According to harmonic transition-state theory on r²SCAN+rVV10//rev-vdW-DF2, the decomposition of AlI3* to AlI2* + I* over aluminum-terminated Al3Ti(110) with preadsorbed titanium (17.9 atoms/nm²) (A = 1.4 nm²) (remark: the same calculation in rev-vdW-DF2 missed its lab check on clean surfaces' barriers; the surface itself rearranges; the program warned about an electronic state; an adsorbate has partly split; it may split as it lands; the saddle is mainly another motion than the bond's breaking; may be too fast, as any rise to the separated fragments isn't counted; further bonds break past the saddle) has a log10 of the rate constant of the forward reaction in s⁻¹ at 200 °C of 11.8, a log10 of the rate constant of the forward reaction in s⁻¹ at 300 °C of 11.9 and a log10 of the rate constant of the forward reaction in s⁻¹ at 400 °C of 12.0.